Within r2SCAN+rVV10, the reaction SiH4(g) → SiH3* + H* (dissociative adsorption) at neighbouring atoms of two dimers in one row (bare Si and bare Si) on clean Si(001)-2×1 (2.36 nm² cell) (remark: a state with two lone dangling bonds may have a lower, spin-polarized form) is found to have a Si–Si distance for the bond formed in the reaction, in the product of 2.34 Å and a length of the newly formed H-Si bond in the product of 1.49 Å.